Computed values

pristine RuAl(110), surface Al atom (bonded to 6 Ru and 3 Al, and to O of the adsorbate; level with the adsorbate-free surface's top heavy atom) beside reacted N2O (split into N2 (on Ru) and O (on Al and Ru)), 1.00 nm⁻² coverage
functional: r2SCAN+rVV10
remark: other products may be lower
shortest Al–Ru bond length: 2.49 Å
maximum bond distance r$_{max}$(Al–Ru): 2.76 Å
min. Al-Al bond distance: 2.84 Å
longest Al-Al bond distance: 2.99 Å
Al–O(ads) bond length: 1.79 Å